{"formula": "BaAu2SiS3Se", "sg": "#1", "xc": "HSE", "calculated direct band gap [eV]": 2.222}
{"formula": "PbHgS2", "sg": "#164", "xc": "PET-OMAD-S (machine-learned potential)", "remark": "doubtful: the cell is unstable against strain in DFT", "single-crystal elastic constant C11 [GPa]": 86.83, "single-crystal elastic constant C12 [GPa]": 47.01, "single-crystal elastic constant C13 [GPa]": 48.55, "single-crystal elastic constant C33 [GPa]": 125.3, "single-crystal elastic constant C44 [GPa]": -7.21}